Calculated properties

HSE06 hybrid DFT predicts that Ba3Ti2Ta2O12 (space group Pn-3m) has a calculated band gap of 3.4 eV. r2SCAN meta-GGA predicts that NaSrCu₂ScZrSe₆ (space group #4) has a magnetic moment of 0.0 μB/atom.